r2SCAN predicts that SnGe4SeTe4 (Cm) ((010) in-plane biaxial strain of +2%) has a unit-cell parameter a of 7.949 Å, a b lattice parameter of 4.162 Å, a lattice parameter c of 17.63 Å, a mass per unit volume of 5.719 g/cm3, a mean nearest-neighbour distance of 2.782 Å and a shortest Te–neighbor distance in the first coordination shell of 2.821 Å.
r2SCAN gives ordered Sc0.5In0.5N (P4/mmm) (-1% axial strain in the [110] direction) an E(ε) − E(0) of 1.123 meV per atom and a uniaxial stress (tension positive) of -2.829 GPa.
PBEsol predicts that TiSiO4 (F-43m) (remark: doubtful) has a hole effective mass mh* harmonically averaged over directions of 1.631 m₀.
revPBE gives Au3CuSn4 (Pmma) (+3% uniaxial strain along [001], other dimensions held) an average DOS within approximately ±0.4 eV of the Fermi level of 0.369 states/eV per atom.
rigid-ion Morse (force field) gives ordered Mg0.75Zn0.25O (C2/c) an energy relative to the C2/m ordering with 42% unlike pairs of -0.011 meV per atom.
SevenNet-l3i5+D3(BJ) (machine-learned potential) predicts that Mg4ZnO5 (R-3m) (+3% biaxial strain in the (10-10) plane, other dimensions held) has an E(ε) − E(0) of 18.57 meV per atom and an average in-plane stress (σxx + σyy)/2 (tensile > 0) of 9.983 GPa.
MACE-MPA-0 (machine-learned potential) gives the Y-Fe-Ni compound Y2Fe5Ni5 (Amm2) ((001) in-plane biaxial strain of +2%) an E(ε) − E(0) of 7.835 meV per atom and an average in-plane stress (σxx + σyy)/2 (tensile > 0) of 4.239 GPa.
PBEsol gives Fe5Ni (C2/m) a V/N of 11 Å³ per atom.